Calculated properties

Formula; Symmetry; measured; Method; Remark; Result
β-caesium sulfate; -; -; r²SCAN; -; highest Γ-point phonon frequency including LO-TO splitting 1138 cm⁻¹
SbSeI (antimony selenoiodide); Pnma; -; r²SCAN; -; highest Γ-point phonon frequency including LO-TO splitting 225 cm⁻¹
rocksalt silver(I) fluoride; -; zone-centre LO phonon = 9.6 THz (NaCl structure); B3LYP; -; "highest Γ-point phonon frequency including LO-TO splitting 281 cm⁻¹; longitudinal optical phonon frequency at the Γ point 281 cm⁻¹"
wolframite nickel(II) tungstate; -; -; r2SCAN+rVV10; with HSE06's ε∞; highest Γ-point phonon frequency including LO-TO splitting 901 cm⁻¹
BiTeI (bismuth telluride iodide); P3m1; -; LDA; -; highest Γ-point phonon frequency including LO-TO splitting 154 cm⁻¹
rocksalt chromium mononitride; Fm-3m; -; BEEF-vdW; the same as without the splitting, since it is a metal in BEEF-vdW; highest Γ-point phonon frequency including LO-TO splitting 519 cm⁻¹
Rb2ZrF6 (rubidium hexafluorozirconate); P-3m1; -; r2SCANh; -; highest Γ-point phonon frequency including LO-TO splitting 589 cm⁻¹
ZnCr2O4; Fd-3m; -; B3LYP; -; highest Γ-point phonon frequency including LO-TO splitting 700 cm⁻¹